Calculated properties

According to CHGNet 0.3.0+D3(BJ) (machine-learned potential), ordered W0.75Mo0.25S1.25Se0.75 (P3m1) (remark: without LO-TO splitting) has a maximum zone-center phonon frequency (no LO-TO splitting) of 410 cm-1. According to DFT (r2SCAN), ordered In0.25Ga0.75As0.25Sb0.75 (R3m) (-4.5% biaxial strain in the (0001) plane, other dimensions held) (remark: without LO-TO splitting) has a maximum zone-center phonon frequency (no LO-TO splitting) of 269 cm-1. According to DFT (PBEsol), Nb3WSi3Ge (Pm) (remark: without LO-TO splitting) has a maximum zone-center phonon frequency (no LO-TO splitting) of 429 cm-1. According to DFT (r2SCAN), AuPtPd2 (P4/mmm) (remark: without LO-TO splitting) has a maximum zone-center phonon frequency (no LO-TO splitting) of 192 cm-1.